Simulation summary

formula	space group	system	theory	remark	result
Ta	Im-3m	Ir(i) migration	DFT-r2SCAN	-	Bader charge of Ir (in the lowest state) -1.99 e; magnetic moment of Ir (in the lowest state) 0 μB; relaxation volume (in the lowest state) 24.2 Å³; shortest Ir-Ta distance (in the lowest state) 2.35 Å
Ir interstitial in a-MgAl2O4	-	q = +1 e, averaged over the simulation cells	DFT-r2SCAN	a learned potential made the glass	Bader charge of Ir (at the transition state of migration) 0.17 e; net spin moment (at the transition state of migration) 0.0 μB; distance from Ir to its nearest atom (at the transition state of migration) 2.03 Å; strain energy of the glass (at the transition state of migration) 3.44 eV
Ir interstitial in a-LaAlO3	-	in the -1 charge state, mean over the most stable site of each cell	DFT-r2SCAN	a learned potential made the glass	Bader charge of Ir -0.76 e; net spin moment 0.0 μB
WC	P-6m2	Ir migration by the vacancy mechanism, on W's site, paired with a vacancy of W	DFT-r2SCAN	-	Bader charge of Ir (at the transition state) 0.43 e; magnetic moment of Ir (at the transition state) 0 μB; relaxation volume (at the transition state) 1.2 Å³; shortest Ir-C distance (at the transition state) 1.88 Å
tantalum silicide (TaSi2)	P6222	Ir(i) migration	DFT-r2SCAN	-	Bader charge of Ir (in the lowest state) -3.24 e; magnetic moment of Ir (in the lowest state) 0 μB; relaxation volume (in the lowest state) 23.2 Å³; shortest Ir-Si distance (in the lowest state) 2.22 Å; shortest Ir-Ta distance (in the lowest state) 2.75 Å
HfN	Fm-3m	Ir migration by the vacancy mechanism, on N's site, paired with a vacancy of N	DFT-r2SCAN	-	Bader charge of Ir (in the lowest state) -2.23 e; magnetic moment of Ir (in the lowest state) 0 μB; relaxation volume (in the lowest state) 17.7 Å³; shortest Ir-Hf distance (in the lowest state) 2.43 Å
Ir interstitial in a-Ta2O5	-	q = 0 e, averaged over the simulation cells	DFT-r2SCAN	a learned potential made the glass	Bader charge of Ir (at the start of migration) 0.23 e; net spin moment (at the start of migration) 1 μB; distance from Ir to its nearest atom (at the start of migration) 1.96 Å; strain energy of the glass (at the start of migration) 2.18 eV
hafnium carbide (HfC)	Fm-3m	single additional Ir atom, on a C site, having kicked out the C atom	DFT-r2SCAN	-	Bader charge of Ir -1.33 e; magnetic moment of Ir 0 μB; relaxation volume 23.3 Å³; shortest Ir-C distance 2.06 Å; shortest Ir-Hf distance 2.53 Å